First-principles data

a shorted thin-film capacitor of wurtzite-structured Al0.67Sc0.33N(0001) with Ti-terminated TiN(111) as top and bottom electrodes (8 ML (cation planes), minority cation in zigzag chains, rocksalt TiN strained in-plane to the film, sharp interfaces, single domain, interfacial metal layer of the top electrode replaced by Ru, P pointing away from the top interface) was studied in LDA on r²SCAN+rVV10 geometries (remark: not checked against measurements; the electrode is strained by up to 5.6%; an electrode reconstructed), where its shift of the top interface's electron barrier from the unmodified interface's equals 0.83 eV.
Within RPBE on r²SCAN+rVV10 geometries, a short-circuited Ru(0001)/Hf0.5Zr0.5O2(111)/Ru(0001) capacitor with a polar Pca2_1 film (thickness 6 cation planes, ordered alloy, hcp Ru electrodes strained onto the film, abrupt single-domain, P with respect to cubic fluorite, top interface with its first electrode layer replaced by Pt, P directed away from the top) (remark: not checked against measurements) is found to have a shift of the top interface's electron barrier from the unmodified interface's of 0.47 eV.
a shorted capacitor of polar (Pca21) Hf0.5Zr0.5O2 (001) between Ti-ended TiN(111) electrodes (8 cation planes thick, ordered alloy, rock-salt TiN strained to fit the film, abrupt single-domain model, polarization counted from cubic fluorite, with Al in place of the metal of the electrode's first plane at its top interface, polarized away from the top interface) was studied in PBEsol on r²SCAN+rVV10 geometries (remark: not checked against measurements; the film became distorted at an interface; the reference film became distorted at an interface), where its shift of the top interface's electron barrier from the unmodified interface's equals -0.13 eV.
(0001)-oriented wurtzite Al0.67Sc0.33N between shorted (110)-oriented molybdenum electrodes (8 cation planes thick, ordered alloy with zigzag chains of the rarer cation, bcc Mo strained to fit the film, abrupt single-domain model, with W in place of the metal of the electrode's first plane at its top interface, polarized away from the top interface) was studied in TASK on r²SCAN+rVV10 geometries (remark: not checked against measurements), where its shift of the top interface's electron barrier from the unmodified interface's equals -0.03 eV.